CaCuO2 (P4/mmm) by r²SCAN+rVV10 → calculated electronic band gap 0.00 eV; vs expt.: band gap 1.5 eV